First-principles data

Calculations on the GaCaGeH(11-20) surface (P3m1, No. 156) (4.2 Å slab) with LAK yield an ionization potential of 4.15 eV.